At the r2SCAN+rVV10 level, an N atom (in Cl2H2NV; bonded to 2 H and V; donating an H bond to O) of the adsorbed product of the step O-VCl3* + NH3 → O-VCl2(NH2)* + HCl (earlier: VCl4 binds at O-H and loses Cl as HCl) on (101) face of alpha-cristobalite SiO2 carrying 4.9 hydroxyls per square nanometre as single silanols (adsorbed at an areal density of 0.61/nm²) (remark: the product may have lower forms) shows a shortest N–H bond length of 1.01 Å, a max. N-H bond distance of 1.02 Å, a N–V bond length of 1.79 Å, a d(H···O) of the donated H-bond of 2.20 Å and a vertical position with respect to the top non-H surface atom prior to adsorption of 1.5 Å.